- magnesium molybdenum indium oxide (Mg2MoInO6) [#146], (0001) biaxial strain, ε∥ = +2%, ε⊥ = 0: MS1 net spin moment 0.10 μB/atom
- W2Re3S6Se4 [#8], pressure: 2 GPa: r2SCAN+D3(BJ) density of electronic states g(E) within roughly 0.4 eV on either side of the Fermi level 0.305 states/eV per atom